Calculated properties

According to ωB97M-V//ωB97X-D3(BJ), gaseous CCl3I (name: trichloroiodomethane) has a proportion of I 5p character in the extra electron's orbital in the optimised anion structure of 62 %, a proportion of C 2p character in the extra electron's orbital in the optimised anion structure of 15 %, a proportion of Cl 3p character in the extra electron's orbital in the optimised anion structure of 10 % and a proportion of C 2s character in the extra electron's orbital in the optimised anion structure of 9 %.